Calculated properties

| crystal | space group | functional | remark | result |
|---|---|---|---|---|
| Hf₃Co₈Ga | R-3m | DFT (r2SCAN) | the magnetic order is undecided | maximum magnetic moment on an individual atom 1.64 μB; saturation magnetisation μ_0M_s 0.00 T; abs(P(EF)) 0.00 %; energy of the lowest non-ferromagnetic order relative to the ferromagnetic state -2 meV per magnetic atom |
| C5A3 (Ca₅Al₆O₁₄) | - | the study of doping limits (r²SCAN, against HSE06's band edges) | - | n-type doping limit below the CBM 0.44 eV; lowest Fermi level attainable by p-type doping, referenced to the VBM 1.14 eV |
| Mn₂HfSe₆ | P-3m1 | r²SCAN+U | the magnetic order is undecided | maximum magnetic moment on an individual atom 3.80 μB; saturation magnetisation μ_0M_s 0.32 T; abs(P(EF)) 96 %; energy of the lowest non-ferromagnetic order relative to the ferromagnetic state 0.0 meV per magnetic atom |
| SnHPO₃ | Cc | DFT (r2SCAN) | - | net magnetic moment μ 0.00 μ_B/atom |